Computed values

Crystal; System; Theory; Remark; Isotropic ¹³C hyperfine coupling a [MHz]; Axial ¹³C hyperfine coupling b (A∥ = a + 2b) [MHz]; Net spin on the atom (in its Voronoi cell) [electrons]
4H-carborundum; oxygen at an interstitial site complexed with oxygen at an interstitial site (Oᵢ–Oᵢ), 4H polytype, charge +1, spin 1/2, about Cs symmetry, nucleus: C with 4 Si at 1.86 to 1.93 Å, 2.93 Å from the atom with the most spin; PBEsol on HSE06 geometries; this charge is never the stable one; 12.4; 2.63; 0.026